{"compound": "FeAu7", "space_group": "No. 139", "method": "BEEF-vdW", "remark": "doubtful: it includes the strain energy of another functional's geometry", "formation energy [eV/atom]": 0.2}
{"compound": "MgPdO3", "space_group": "No. 194", "method": "MACE-MPA-0 (machine-learned potential)", "formation energy [eV/atom]": -1.1}
{"compound": "In2AuSb", "space_group": "No. 38", "method": "WC", "remark": "doubtful: it includes the strain energy of another functional's geometry", "formation energy [eV/atom]": -0.1}
{"compound": "MnZn", "space_group": "No. 123", "method": "r2SCAN-L", "formation energy [eV/atom]": 0.0}
{"compound": "ordered In0.4Ga0.6P", "space_group": "No. 44", "method": "MACE-MPA-0 (machine-learned potential)", "formation energy [eV/atom]": -0.3}
{"compound": "La2PdZnAs2O2", "space_group": "P-4m2", "method": "LAK", "remark": "doubtful: it includes the strain energy of another functional's geometry", "formation energy [eV/atom]": -2.0}
{"compound": "BaIr2Sn5", "space_group": "No. 71", "method": "r2SCAN", "formation energy [eV/atom]": -0.4}
{"compound": "TiTaNiAl5", "space_group": "No. 123", "method": "r2SCAN", "formation energy [eV/atom]": -0.3}
{"compound": "MnFeCo3Ni2Pd", "space_group": "No. 15", "method": "PBEsol", "formation energy [eV/atom]": 0.0}
{"compound": "Rb2SnSe2O8", "space_group": "No. 166", "method": "HSE06", "formation energy [eV/atom]": -1.2}
{"compound": "Mg3Al2O6", "space_group": "No. 160", "method": "HSE06", "formation energy [eV/atom]": -2.8}
{"compound": "In4Al3As4Sb3", "space_group": "No. 160", "method": "PBEsol", "formation energy [eV/atom]": -0.2}
{"compound": "Pt8AgAu", "space_group": "No. 10", "method": "PBEsol", "formation energy [eV/atom]": 0.0}
{"compound": "Sc2Ti2WAl3", "space_group": "No. 119", "method": "PET-OMat-S (machine-learned potential)", "formation energy [eV/atom]": -0.3}
{"compound": "Cd6SSe2Te3", "space_group": "No. 12", "method": "r2SCAN", "formation energy [eV/atom]": -0.5}
{"compound": "MgCdS2", "space_group": "P3m1", "method": "RPA@r2SCAN", "remark": "doubtful: it includes the strain energy of another functional's geometry", "formation energy [eV/atom]": -1.3}
{"compound": "Hg3Zn4Te7", "space_group": "No. 160", "system": "R3m ordering, 14% unlike pairs", "method": "PET-OMat-S (machine-learned potential)", "formation energy [eV/atom]": -0.3}
{"compound": "Fe3Ni", "space_group": "No. 166", "method": "PBEsol", "formation energy [eV/atom]": 0.0}
{"compound": "TlSiTe3", "space_group": "No. 12", "method": "rev-vdW-DF2", "formation energy [eV/atom]": 0.0}
{"compound": "Na2Nb2Se3Te", "space_group": "No. 156", "method": "r2SCAN", "formation energy [eV/atom]": -1.1}
{"compound": "FeCo3Pt4Ni6", "space_group": "Pm", "method": "HSE06", "remark": "doubtful: the cell isn't fully relaxed", "formation energy [eV/atom]": -0.2}
{"compound": "Cd4ZnHgTe6", "space_group": "No. 1", "method": "HSE06", "formation energy [eV/atom]": -0.5}
{"compound": "CaZn2O3", "space_group": "No. 119", "method": "MACE-MPA-0 (machine-learned potential)", "formation energy [eV/atom]": -2.0}
{"compound": "VAlO3", "space_group": "P63/mmc", "method": "PBEsol", "formation energy [eV/atom]": -2.6}